monoclinic ordered W0.5Mo0.5O3 (Pm), neutral vacant O site (site 1 of 6), 32-atom supercell, referenced to the pure elements / r2SCAN+rVV10 (remark: doubtful: it includes the strain energy of another functional's geometry) / formation energy: 2.92 eV
monoclinic ZrO2 (P21/c), neutral Li interstitial, 24-atom cell, Zr-rich / DFT (PBEsol) (remark: doubtful: it includes the strain energy of another functional's geometry) / formation energy: 0.66 eV